[PBEsol] magnesium beryllium nitride MgBe2N2 [#164], under uniaxial strain of +1% in the [0001] direction, other dimensions fixed: E(ε) − E(0) = 0.799 meV/atom, σ (uniaxial, tension positive) = 4.025 GPa
[PET-MAD-S 1.6+D3(BJ) (machine-learned potential)] wurtzite AlN [#186], (0001) plane strained biaxially by -1.5%: E(ε) − E(0) = 6.832 meV/atom, mean in-plane stress σ∥ (positive = tensile) = -7.303 GPa
[GFN1-xTB (tight binding)] SiC [#187], (0001) plane strained biaxially by -1.5%, remaining dimensions unchanged: E(ε) − E(0) = 14.75 meV/atom, mean in-plane stress σ∥ (positive = tensile) = -10.32 GPa
[revPBE] cubic ZnTe, (001) plane strained biaxially by +1.6%: E(ε) − E(0) = 2.714 meV/atom, mean in-plane stress σ∥ (positive = tensile) = 0.884 GPa